α-cristobalite SiO2(101) with 4.9 single silanols per nm², reaction O-SiH2(NMe2)* + O3 → O-SiH(NMe2)(OOOH)* (oxidant's insertion; following O-H* + SiH2(NMe2)2 → O-SiH2(NMe2)* + HNMe2; the grafted Si is bonded to one O of the surface), 1.63 nm² cell; RPBE//r2SCAN+rVV10 (remark: not checked against measurements); adsorption energy before reaction (negative if bound) -0.08 eV; reaction energy (from the separated reactants to the product) -2.72 eV
H-terminated Si(100)-(2×1) (one H per dimer atom), etch step (*Si)2(*SiH)SiH + HCl(g) → (*Si)2SiHCl + *SiH2 (HCl breaking the Si-Si dimer bond; biaxially strained by +2%), 1.23 nm² slab model; HSE06-D3(BJ)//r2SCAN+rVV10 (remark: not checked against measurements); adsorption energy before reaction (negative if bound) -0.24 eV